First-principles data

B on C's site next to interstitial F in 4H-SiC [P63mc] (4H polytype, charge +2, on the C site with 4 Si at 1.89 Å) was studied in DFT (r2SCAN), where its Bader charge of Si (one atom 2.2 Å from the defect's centre) equals 2.76 e, its Bader charge of Si (mean over 2 atoms 2.3 Å from the defect's centre) equals 2.65 e, its Bader charge of Si (one atom 2.5 Å from the defect's centre) equals 2.71 e, its Bader charge of C (mean over 4 atoms 3.0 Å from the defect's centre) equals -2.73 e, its Bader charge of C (mean over 2 atoms 3.1 Å from the defect's centre) equals -2.71 e and its Bader charge of C (mean over 4 atoms 3.3 Å from the defect's centre) equals -2.71 e.
Within DFT (r2SCAN), interstitial Rh in β-Si3N4 [P63/m] (charge -3) (remark: metastable, as the same atoms form a lower defect) is found to have a Bader charge of Si (one atom 2.3 Å from the defect's centre) of 2.88 e, a Bader charge of Si (mean over 2 atoms 2.4 Å from the defect's centre) of 2.67 e, a Bader charge of Si (one atom 2.5 Å from the defect's centre) of 2.99 e, a Bader charge of N (one atom 2.6 Å from the defect's centre) of -2.29 e, a Bader charge of N (one atom 2.7 Å from the defect's centre) of -2.31 e and a Bader charge of N (mean over 3 atoms 2.8 Å from the defect's centre) of -2.29 e.
Within r2SCAN on r2SCAN+rVV10 geometries, a surface Si atom (bonded to 4 Co, and to Hf of the adsorbate; 1.5 Å below the adsorbate-free surface's top heavy atom) beside intact adsorbed HfCp(NMe2)3 on (111)-oriented CoSi<sub>2</sub> with a bare surface ending in the atomic planes Si, Co, Si (surface concentration Γ = 0.91 nm⁻²) (remark: partly dissociated, with a bond stretched by over 18%) is found to have a Bader charge of Si (ground state) of 0.76 e and a Bader charge of Si (with the core hole, counting its charge) of -0.33 e.
Within r2SCAN on r2SCAN+rVV10 geometries, a Si atom (bonded to 2 H and 2 I) of intact adsorbed SiH2I2 on clean Si<sub>0.5</sub>Ge<sub>0.5</sub>(100)-p(2×2) with buckled dimers (surface concentration Γ = 0.82 nm⁻²) (remark: one random arrangement of the alloy; at best metastable, as a reacted form is lower; less sure, as electrons probably drifted into a level that the hole pulls down) is found to have a Bader charge of Si (with the core hole, counting its charge) of 0.98 e and an adsorbate's gain of Bader electrons with the core hole (which overstates the charge transfer) of 0.39.